{"formula": "a-Si₃N₄ surface bearing 4.3 NH₂ groups and 4.3 NH groups per nm²", "case": "reaction N-H* + Ru(tmm)(CO)3 → N-Ru(CO)3(tmm·H)* (Ru(tmm)(CO)3 = tricarbonyl(trimethylenemethane)ruthenium) at a full inhibitor layer of benzenethiol (bound by PhSH + NH2* → C6H5S* + NH3; 3.4 per nm²), 1.16 nm² surface unit cell, gas-phase pressure of 10 Pa", "xc": "transition-state theory on rev-vdW-DF2//r²SCAN+rVV10", "remark": "not checked against measurements; from a constrained structure, not a true saddle; its edge-sharing tetrahedra may be unusually reactive; one patch of a glass that a learned potential made; the slab has a lower form; with estimated vibrations", "log10 of the rate constant of the reaction from the adsorbed state in s⁻¹ (250 °C)": -24.6}
{"formula": "a-Al₂O₃ (7.2 OH/nm²)", "case": "reaction SiMe2Cl2 → SiMe2Cl* + Cl* (SiMe2Cl2 = dichlorodimethylsilane), 1.11 nm² surface unit cell, gas-phase pressure of 10 Pa", "xc": "transition-state theory on ωB97M-V//r²SCAN+rVV10", "remark": "r2SCAN+rVV10 missed its lab check on sticking probabilities; a lower path may exist; one patch of a glass that a learned potential made; the slab has a lower form; with estimated vibrations", "log10 of the rate constant of the reaction from the adsorbed state in s⁻¹ (250 °C)": 1.2}
{"formula": "bare W(110)", "case": "reaction Zr(NMe2)4 → Zr(NMe2)3* + NMe2* (Zr(NMe2)4 = tetrakis(dimethylamido)zirconium) at a full inhibitor layer of acetic acid (bound by AcOH → C2H3O2* + ½ H2; 7.4 per nm²), 1.48 nm² cell, gas at 10 Pa", "xc": "transition-state theory on optB88-vdW//r²SCAN+rVV10", "remark": "not checked against measurements; from a constrained structure, not a true saddle; the inhibitors move aside, over an unknown barrier; with estimated vibrations", "log10 of the rate constant of the reaction from the adsorbed state in s⁻¹ (250 °C)": -52.8}
{"formula": "pristine Ru(0001)", "case": "reaction [C6H17N2Si]* + Ti(NMe2)4 → NMe2* + [C6H17N2Si]Ti(NMe2)3* (Ti(NMe2)4 = tetrakis(dimethylamido)titanium) at a full inhibitor layer of bis(dimethylamino)dimethylsilane (bound by SiMe2(NMe2)2 → SiC6H17N2* + ½ H2; 1.9 per nm²), 1.57 nm² surface unit cell, gas-phase pressure of 10 Pa", "xc": "transition-state theory on rev-vdW-DF2//r²SCAN+rVV10", "remark": "not checked against measurements; from a constrained structure, not a true saddle; with estimated vibrations", "log10 of the rate constant of the reaction from the adsorbed state in s⁻¹ (250 °C)": -21.0}
{"formula": "pristine Mo(110)", "case": "reaction MoO2Cl2 → MoO2Cl* + Cl* at a full inhibitor layer of butanal (bound by butanal → C4H7O* + ½ H2; 5.9 per nm²), less one molecule per cell,, 1.54 nm² surface unit cell, gas-phase pressure of 10 Pa", "xc": "transition-state theory on rev-vdW-DF2//r²SCAN+rVV10", "remark": "not checked against measurements; from a constrained structure, not a true saddle; the adsorbed precursor is ionized, so this holds only at about one per cell; the top may be a constrained point on the way into the layer; with estimated vibrations", "log10 of the rate constant of the reaction from the adsorbed state in s⁻¹ (400 °C)": 10.2}
{"formula": "a-SiO₂ (4.1 OH/nm²)", "case": "reaction O-[C3H9Si]* + Ru(acac)2(CO)2 → O-Ru(acac)(CO)2* + [C3H9Si]acac (Ru(acac)2(CO)2 = bis(acetylacetonato)dicarbonylruthenium) at a full inhibitor layer of (dimethylamino)trimethylsilane (bound by SiMe3(NMe2) + H* → SiC3H9* + C2H7N; 2.8 per nm²), less one molecule per cell,, 1.45 nm² surface unit cell, gas-phase pressure of 10 Pa", "xc": "transition-state theory on HSE06-D3(BJ)//r²SCAN+rVV10", "remark": "not checked against measurements; a higher saddle may lie on the way; crowded by its periodic images; one patch of a glass that a learned potential made; the slab has a lower form; with estimated vibrations", "log10 of the rate constant of the reaction from the adsorbed state in s⁻¹ (250 °C)": -19.5}
{"formula": "clean TiN (100) facet", "case": "reaction Ru(tmm)(CO)3 → Ru(tmm)(CO)2* + CO* (Ru(tmm)(CO)3 = tricarbonyl(trimethylenemethane)ruthenium) at a full inhibitor layer of hexanethiol (bound by HexSH → C6H13S* + ½ H2; 5.6 per nm²), less one molecule per cell,, 1.78 nm² surface unit cell, gas-phase pressure of 10 Pa", "xc": "transition-state theory on rev-vdW-DF2//r²SCAN+rVV10", "remark": "not checked against measurements; a higher saddle may lie on the way; from a constrained structure, not a true saddle; its electronic state is in doubt; with estimated vibrations", "log10 of the rate constant of the reaction from the adsorbed state in s⁻¹ (250 °C)": -13.3}
{"formula": "a-HfO₂ (6.7 OH/nm²)", "case": "reaction OH* + imidazole → N2C3H3* + H2O, 1.19 nm² surface unit cell, gas-phase pressure of 10 Pa", "xc": "transition-state theory on rev-vdW-DF2//r²SCAN+rVV10", "remark": "this method missed its lab check on sticking probabilities; one patch of a glass that a learned potential made; with estimated vibrations", "log10 of the rate constant of the reaction from the adsorbed state in s⁻¹ (250 °C)": 7.1}
{"formula": "a-TiO₂ (4.1 OH/nm²)", "case": "reaction O-H* + MoO2Cl2 → O-MoO2Cl* + HCl at a full inhibitor layer of ethanol (bound by EtOH + OH* → C2H5O* + H2O; 4.1 per nm²), less one molecule per cell,, 1.46 nm² surface unit cell, gas-phase pressure of 10 Pa", "xc": "transition-state theory on HSE06-D3(BJ)//r²SCAN+rVV10", "remark": "not checked against measurements; from a constrained structure, not a true saddle; one patch of a glass that a learned potential made; the products lie above the transition state; with estimated vibrations", "log10 of the rate constant of the reaction from the adsorbed state in s⁻¹ (400 °C)": 4.4}
{"formula": "bare Cu(111)", "case": "reaction HfCp(NMe2)3 → Hf(C5H5)(NMe2)2* + NMe2* (HfCp(NMe2)3 = (cyclopentadienyl)tris(dimethylamido)hafnium) at a full inhibitor layer of hexafluoroacetylacetone (enol) (bound by Hhfac → C5HO2F6* + ½ H2; 2.7 per nm²), less one molecule per cell,, 1.48 nm² cell, gas at 10 Pa", "xc": "transition-state theory on optB88-vdW//r²SCAN+rVV10", "remark": "not checked against measurements; an unconfirmed saddle; the inhibitors move aside, over an unknown barrier; with estimated vibrations", "log10 of the rate constant of the reaction from the adsorbed state in s⁻¹ (250 °C)": -5.1}
{"formula": "pristine Co(0001)", "case": "reaction Ru(EtCp)2 → Ru(EtCp)* + EtCp* (Ru(EtCp)2 = bis(ethylcyclopentadienyl)ruthenium) at a full inhibitor layer of aniline (bound by aniline → C6H6N* + ½ H2; 2.0 per nm²), 1.47 nm² surface unit cell, gas-phase pressure of 10 Pa", "xc": "transition-state theory on optB88-vdW//r²SCAN+rVV10", "remark": "not checked against measurements; from a constrained structure, not a true saddle; the inhibitors move aside, over an unknown barrier; with estimated vibrations", "log10 of the rate constant of the reaction from the adsorbed state in s⁻¹ (250 °C)": -4.1}
{"formula": "hydroxylated monoclinic ZrO2(-111), with 4.5 bridging OH per nm²", "case": "reaction [C5H7O2]* + Ru(tmm)(CO)3 → [C5H7O2]Ru(tmm)(CO)2* + CO (Ru(tmm)(CO)3 = tricarbonyl(trimethylenemethane)ruthenium) at a full inhibitor layer of acetylacetone (enol) (bound by Hacac + OH* → C5H7O2* + H2O; 3.0 per nm²), 1.33 nm² cell, gas at 10 Pa", "xc": "transition-state theory on ωB97M-V//r²SCAN+rVV10", "remark": "not checked against measurements; from a constrained structure, not a true saddle; with estimated vibrations", "log10 of the rate constant of the reaction from the adsorbed state in s⁻¹ (250 °C)": -35.5}